Simulation summary

We ran LDA on a (100) slab of V₇Sn [I4/mmm, No. 139] (4.3 Å thick film) (remark: doubtful: it includes the strain energy of another functional's geometry) and found that its E_surf is 2.3 J/m².

We ran GAM on the (010) surface of Au5Zn2Al2 [C2/m] (8.7 Å film) (remark: doubtful: it includes the strain energy of another functional's geometry) and found that its E_surf is 0.8 J/m².

When a (0001) slab of V₄Mo [R3̄m, No. 166] (17.4 Å thick film) is calculated with HSE12s (remark: doubtful: it includes the strain energy of another functional's geometry), the E_surf is 3.2 J/m².

We ran HSE06 on a (101̄0) slab of D019 Fe₃Ga (13.2 Å thick film) (remark: doubtful: it includes the strain energy of another functional's geometry) and found that its E_surf is 1.5 J/m².

When a (101) slab of Sc₄Co [I4/m, No. 87] (11.9 Å thick film) is calculated with LDA (remark: doubtful: it includes the strain energy of another functional's geometry), the E_surf is 1.7 J/m².

We ran PET-OMAD-S (machine-learned potential) on a (100) slab of Ca₄Sb₂N [I4/mmm, No. 139] (9.5 Å thick film) and found that its E_surf is 0.7 J/m².

When a (110) slab of TaIrSi [Pnma, No. 62] (8.1 Å thick film) is calculated with HSE06 (remark: doubtful: it includes the strain energy of another functional's geometry), the E_surf is 3.1 J/m².

We ran r2SCAN on a (010) slab of Pd₅Se [C2/m, No. 12] (10.8 Å thick film) and found that its E_surf is 1.1 J/m².

We ran LDA on a (112̄0) slab of CsCrTe₂ [R3̄m, No. 166] (8.3 Å thick film) (remark: doubtful: it includes the strain energy of another functional's geometry) and found that its E_surf is 0.4 J/m².

When a (010) slab of Ga₃NAsSb [Cm, No. 8] (3.8 Å thick film) is calculated with HSE06 (remark: doubtful: it includes the strain energy of another functional's geometry), the E_surf is 0.3 J/m².

We ran HSE06 on a (110) slab of Au₄Si [I4̄2m, No. 121] (15.9 Å thick film) (remark: doubtful: it includes the strain energy of another functional's geometry) and found that its E_surf is 0.9 J/m².

When a (101̄0) slab of BeZn₂STe₂ [P6₃mc, No. 186] (6.9 Å thick film) is calculated with r2SCAN, the E_surf is 0.3 J/m².